We ran DFT (LDA) on Al₀.₆₇Sc₀.₃₃N in the zinc blende structure with beryllium occupying 18.8% of the cation sites and compensating vacancies at 6.25% of the nitrogen sites (stress-free, one quasi-random Al23Sc16Be9N45 cell) (remark: not checked against measurements) and found that its energy referenced to the wurtzite polymorph is 108.7 meV per formula unit.

When B3-type AlN with B at 16.7% cation-site occupancy (stress-free, one quasi-random Al40B8N48 cell) is calculated with HSE06 on r2SCAN+rVV10 geometries (remark: not checked against measurements), the energy referenced to the wurtzite polymorph is 47.5 meV per formula unit.

We ran DFT (LDA) on layered hexagonal AlN alloyed with Ca and Ti (8.33% and 8.33% of the cation sublattice, respectively), flat layers imposed (stress-free, one quasi-random Al40Ca4Ti4N48 cell) (remark: not checked against measurements) and found that its energy referenced to the wurtzite polymorph is 132.1 meV per formula unit.

When zinc blende Al0.67Sc0.33N with Mg on 2.08% of the cation sites and Ti on 2.08% of the cation sites (stress-free, one quasi-random Al30Sc16TiMgN48 cell) is calculated with DFT-PBEsol (remark: not checked against measurements), the energy referenced to the wurtzite polymorph is 108.0 meV per formula unit.

When rock-salt GaN co-doped with 4.17 at.% Ca and 2.08 at.% Nb (cation basis) (stress-free, one quasi-random Ga45Ca2NbN48 cell) is calculated with r2SCAN+rVV10 (remark: this method missed its lab check), the energy referenced to the wurtzite polymorph is 768.8 meV per formula unit.

When zinc blende Al0.67Sc0.33N with Ga on 33.3% of the cation sites (stress-free, one quasi-random Sc16Al16Ga16N48 cell) is calculated with HSE06 on r2SCAN+rVV10 geometries (remark: not checked against measurements), the energy referenced to the wurtzite polymorph is 81.7 meV per formula unit.

We ran DFT-r2SCAN on Al₀.₆₇Sc₀.₃₃N constrained to the flat-layered hexagonal structure and containing 12.5% Be on a cation basis plus compensating V_N on 4.17% of the N sublattice (stress-free, one quasi-random Al26Sc16Be6N46 cell) (remark: not checked against measurements) and found that its energy referenced to the wurtzite polymorph is 112.8 meV per formula unit.

We ran DFT (LDA) on the layered hexagonal polymorph of AlN (kept unbuckled) with scandium on 41.7% of all metal sites (those of one basal plane filled before the adjacent plane is started) (stress-free, Al28Sc20N48 cell) (remark: not checked against measurements) and found that its energy referenced to the wurtzite polymorph is -32.4 meV per formula unit.